3C-SiC (F-43m) with Ga on 3.7% of the Si sites (1.8×10²¹ cm⁻³), periodic array of neutral dopants, at the undoped r2SCAN lattice, no spin-orbit coupling by HSE06 on r2SCAN geometries (remark: not checked against measurements; unreliable, as the coarse k-mesh may polarize the carriers falsely) => valence band edge spin splitting (minority minus majority) 0.089 eV, conduction band edge spin splitting (minority minus majority) 0.001 eV
bulk ZnO (P63mc) in which thallium occupies 6.25% of the zinc positions (impurity density 2.6×10²¹ cm⁻³), neutral dopants in a periodic supercell, undoped r2SCAN lattice parameters, without SOC by HSE06 on r2SCAN geometries (remark: not checked against measurements; unreliable, as the coarse k-mesh may polarize the carriers falsely; its carriers are neither clearly free nor bound) => valence band edge spin splitting (minority minus majority) 0.048 eV